Computed values

1. wurtzite AlN(0001) capacitor with short-circuited Rh(001) electrodes, 8 cation planes thick, fcc Rh strained to fit the film, abrupt single-domain model: r²SCAN+rVV10 (remark: not checked against measurements) film-center-to-bulk ratio of out-of-plane polarization 100 %
2. low-cristobalite SiO2(101) surface with 4.9 F per 100 Å², etch step (*O)SiF3 + FNO(g) → *ONO + SiF4(g) (FNO breaking the last Si-O back bond; once the site has reacted with 2 HF), 1.63 nm² cell: rev-vdW-DF2//r²SCAN+rVV10 (remark: r2SCAN+rVV10 missed its lab check on barriers; a lower path may exist) barrier height ΔE‡ above the adsorbed pre-reaction complex 0.69 eV, transition state energy ETS referenced to the free reactants 0.22 eV, transition-state energy relative to the adsorbed products 0.52 eV
3. non-crystalline InGaZnO4, O atom (bonded to 2 Ga and 1 Zn; 3.73 Å from the defect) at interstitial H (charge +1; as a hydroxyl; nearest metals Ga at 2.5 Å, Ga at 2.6 Å, In at 2.6 Å, Ga at 2.9 Å and Zn at 3.1 Å): LAK on r²SCAN geometries (remark: such values missed their lab check; a learned potential made the glass) ¹⁷O quadrupolar coupling constant C_Q 4.28 MHz
4. Ru (P63/mmc), Ge replacing Ru at the I1 fault, (0001) plane,: r²SCAN (remark: not checked against measurements; the reference site may not be converged) ΔE_seg (site adjacent to the fault plane, nearest position, negative = segregation favored) -0.323 eV
5. gas-phase DEA reaction InClI + e⁻ → InI + Cl⁻: CCSD(T)//ωB97X-D3(BJ) (remark: not checked against measurements) 0 K thermochemical limit for the reaction -1.57 eV
6. freestanding (110)-oriented tetragonal HfO2 (P42/nmc) thin film with a thickness of 6 cation layers, indexed on a 3.6 × 3.6 × 5.2 Å cell, 2×1 cell, bare, held to its symmetry: r²SCAN+rVV10 (remark: not checked against measurements) E(parent bulk) − E(monoclinic P21/c bulk) 127.8 meV per cation
7. MoOI3/Mo(110) adsorption system: r²SCAN+rVV10//rev-vdW-DF2 (remark: the same calculation in rev-vdW-DF2 missed its lab check on binding energies; some starts fell apart, so it may be short-lived) Gibbs free energy change on adsorption (harmonic) at 200 °C and 10 Pa -5.97 eV, Gibbs free energy change on adsorption (harmonic) at 300 °C and 10 Pa -5.66 eV, Gibbs free energy change on adsorption (harmonic) at 400 °C and 10 Pa -5.35 eV
8. wurtzite GaN (P63mc), strontium dopant on a gallium site (Sr_Ga): r²SCAN with HSE06 band edges (remark: this method missed its lab check) highest stable charge q 1 e, lowest thermodynamically stable charge state -1 e
9. the gas-phase ligand exchange GeH4 + SiH3N(CH3)2 → GeH3N(CH3)2 + SiH4: CCSD(T)//ωB97X-D3(BJ) (remark: not checked against measurements; its basis overbinds saddles with such heavy atoms, so the barrier is probably too low) 298 K activation enthalpy for the singlet channel measured from the separated-reactant asymptote 137.8 kJ/mol